Computed values

According to optB88-vdW, MoNi3 (P63/mmc) has a formation energy of -0.1 eV/atom.
According to MACE-MPA-0 (machine-learned potential), InGa2Se4 (Pm) (remark: doubtful: it includes the strain energy of another functional's geometry) has a formation energy of -0.5 eV/atom.
At the DFT (r2SCAN) level, ZrNi8 (I4/mmm) shows a formation energy of -0.1 eV/atom.
According to optB88-vdW, LuS2Sc5Se3Si (Cm) (remark: doubtful: it includes the strain energy of another functional's geometry) has a formation energy of -1.8 eV/atom.
At the LAK level, Pb2Sb2Sr (R-3m) shows a formation energy of -0.5 eV/atom.
According to TM, Cr3P2 (P4/mbm) (remark: doubtful: it includes the strain energy of another functional's geometry) has a formation energy of -0.3 eV/atom.
According to r²SCAN-L, Cu3Li (Pm-3m) has a formation energy of 0.0 eV/atom.
According to DFT (r2SCAN), Co4NiTa (F-43m) (remark: doubtful) has a formation energy of -0.1 eV/atom.
According to MS0, Pd8Sn3 (C2/m) (remark: doubtful: it includes the strain energy of another functional's geometry) has a formation energy of -0.5 eV/atom.
According to PET-OMat-S (machine-learned potential), CsHg2GaTe4 (I222) has a formation energy of -0.4 eV/atom.
According to DFT (r2SCAN), Al6Co5Cu (Cmmm) (remark: doubtful) has a formation energy of -0.5 eV/atom.
According to DFT-PBEsol, Cu2InSn (Cmmm) has a formation energy of 0.2 eV/atom.
According to DFT-PBEsol, AsCuTe (Pbcn) has a formation energy of 0.0 eV/atom.
At the SCAN level, Y6ScAlN8 (P2/m) (remark: doubtful: it includes the strain energy of another functional's geometry) shows a formation energy of -1.9 eV/atom.
According to rMS-RPBEl, IrMn (P4/mmm) has a formation energy of -0.3 eV/atom.
At the DFT-PBEsol level, CaPb2SrTe4 (Imma) (Imma atomic arrangement with 62% mixed pairs) shows a formation energy of -1.0 eV/atom.
At the TPSS level, CaCl4K2 (I4/mmm) shows a formation energy of -2.2 eV/atom.
According to DFT (r2SCAN), Au4Ti (I4/m) has a formation energy of -0.3 eV/atom.
At the hybrid DFT (HSE06) level, AlCu9NiRu (P3m1) (remark: doubtful: it includes the strain energy of another functional's geometry) shows a formation energy of 0.1 eV/atom.
According to revTPSS, SnMoSe4 (C2/m) (remark: doubtful: it includes the strain energy of another functional's geometry) has a formation energy of -0.3 eV/atom.
At the DFT-PBEsol level, CrN6Nb3Ti2 (P3m1) shows a formation energy of -1.3 eV/atom.
According to DFT-PBEsol, Ba3CoLa6Ru2 (P-31m) has a formation energy of -0.1 eV/atom.
At the RPA@r²SCAN level, Al4As2NP (P-4m2) shows a formation energy of -0.7 eV/atom.
According to DFT-PBEsol, F6Rb2Re (P-3m1) has a formation energy of -2.5 eV/atom.
At the hybrid DFT (HSE06) level, Fe2Ge2La3 (Immm) shows a formation energy of 0.0 eV/atom.
According to DFT-PBEsol, Co5Ni4Rh (P3m1) has a formation energy of 0.0 eV/atom.
According to DFT-PBEsol, CrIr6Ti (P4/mmm) has a formation energy of -0.5 eV/atom.
At the DFT (LDA) level, Mg2ScMoO6 (C2/m) (remark: doubtful: it includes the strain energy of another functional's geometry) shows a formation energy of -2.9 eV/atom.
According to hybrid DFT (HSE06), RhTa (Cmmm) (remark: doubtful: it includes the strain energy of another functional's geometry) has a formation energy of -0.6 eV/atom.
According to MACE-MPA-0 (machine-learned potential), Nb4O5 (I4/m) has a formation energy of -2.0 eV/atom.
At the DFT (r2SCAN) level, CuRuZn2 (R-3m) shows a formation energy of 0.0 eV/atom.
According to MS0, Br6PtSr (R-3) has a formation energy of -1.1 eV/atom.